First-principles data

According to rev-vdW-DF2, adsorbed CH$_3$CH(C)CH$_3$ on Al/Ni-terminated NiAl(110) (remark: this method missed its lab check) has a formation energy (against CH4(g) and H2(g)) of 3.13 eV. According to DD-RSH-CAM, F on P's site in zinc-blende AlP (F-43m) (remark: a further charge may be stable) has a highest stable charge of 2 e and a lowest stable charge of 0.00 e. According to r2SCAN+rVV10, the 180-degree domain wall lying in (010) in ferroelectric Pca21 HfO$_2$ (with polar layers in register and the tetragonal pattern intact, strained +1% biaxially in the plane normal to the polar axis) (remark: not checked against measurements) has a calculated band gap (of a single domain, on the supercell's k-mesh) of 5.0 eV, a calculated band gap (with the walls, on the supercell's k-mesh) of 4.8 eV, a valence band edge relative to a single domain's of 0.22 eV and a conduction band edge relative to a single domain's of 0.02 eV. At the r2SCAN+rVV10 level, wurtzite-structure ZnS with 8.33% of its cation sites occupied by Mg (σ = 0, monodomain, single SQS configuration, Zn$_{44}$Mg$_4$S$_{48}$) shows a clamped-ion piezoelectric constant e33 of -0.69 C/m², an internal-strain part of the piezoelectric constant e33 of 0.95 C/m² and a clamped-ion elastic constant C33 of 181 GPa. At the HISS level, interstitial O in amorphous In-Ga-Zn oxide (In:Ga:Zn = 2:1:3) (at a site where it rests at charge 0 as a peroxide ion, with O bonded to Zn at 1.95 Å, Zn at 1.97 Å, Zn at 2.43 Å, and O bonded to Zn at 1.95 Å, In at 2.22 Å) (remark: a learned potential made the glass; not checked against measurements, and a related check on crystals missed; one site in one model) shows a transition level below conduction band (0/-2) of 0.96 eV and a transition level above valence band (0/-2) of 2.19 eV. According to LAK + Landauer transport, Al solute at the Σ9 (114)[1$\bar{1}$0] STGB in bcc Mo (on Mo sites, solute coverage 4.75 atoms/nm²) (remark: the same calculation in r2SCAN missed its lab check on pure metals' clean boundaries; may not be converged) has a specific resistance added to the clean boundary's of 0.19 fΩ m², a specific resistance of 1.15 fΩ m², a mean electron reflection probability of 57.6 % and a Landauer conductance per area of 0.5018 ×10¹⁵ S/m². At the RPBE//rev-vdW-DF2 level, c-[C(CHC)CH(O)CHCCHCH]* + O* → c-[C(CHC)CH(O)CHCCCH]* + OH* on Ru(10$\bar{1}$1) (remark: not checked against measurements) shows a reaction energy (each species adsorbed separately) of 0.64 eV. According to DFT (r2SCAN), an O atom (bonded to 4 In; 2.94 Å from the defect) at an O vacancy holding one H (charge +1; as H on metal; the missing O was bonded to 1 In and 2 Zn; nearest metals Zn at 1.8 Å, In at 2.2 Å, Zn at 2.9 Å, Ga at 3.1 Å and Ga at 3.2 Å) in underdense amorphous InGaZnO$_4$ of density 5.24 g/cm³ (remark: not checked against measurements; a learned potential made the glass; without the cell's charged background, about 0.2 eV higher per unit of positive charge; with the core hole its sign may differ) has an initial-state O 1s binding-energy shift (relative to its element's mean in the defect-free film) of 0.28 eV and an initial-state O 1s binding-energy shift (relative to the same atom without the defect) of -0.05 eV. According to r2SCAN on HSE06 geometries, an O$_{i}$ center in α-aluminium oxide (charge -1, spin 1/2, about C2 symmetry, nucleus: Al with 7 O at 1.85 to 2.14 Å, 1.85 Å from the atom with the most spin, mean of 2 alike) (remark: this charge is never the stable one) has a quadrupole coupling eQVzz/h of ²⁷Al of 2.17 MHz and a net spin on the atom (in its Voronoi cell) of -0.007 electrons. At the DFT (r2SCAN) level, a Ce$_{Ga}$ center in beta-gallia (C2/m, No. 12) (Wyckoff letter i, multiplicity 4, bonded to 6 O, mean bond length 2.00 Å) (remark: this charge state isn't settled) shows a distance from the Ce atom to its nearest neighbour, O (charge 0) of 2.19 Å and a displacement of the Ce atom from the lattice site (charge 0) of 0.26 Å. At the r2SCAN with semicore states level, an O atom (bonded to 2 In and 2 Ga at 1.87 to 2.57 Å) in a-InGaO (In:Ga = 1:5) (non-defective cell, melt-quench realization 2) (remark: such values missed their lab check; a learned potential made the glass) shows a quadrupole coupling C_Q of ¹⁷O of 3.39 MHz. At the optB86b-vdW on r2SCAN geometries level, Mn diffusing by the vacancy mechanism in titanium(IV) carbide (Fm$\bar{3}$m, No. 225) (C-substitutional, in a pair with V_C, rich limits at Δμ$_i$ = 0 or zero vacancy formation energy, whichever is reached first, without other compounds) (remark: the same calculation in r2SCAN missed its lab check; a lower path may be missing; diffusion in real samples may be far faster) shows an activation energy of diffusion with equilibrium vacancies (Ti-rich) of 1.34 eV and an activation energy of diffusion with equilibrium vacancies (C-rich) of 2.20 eV.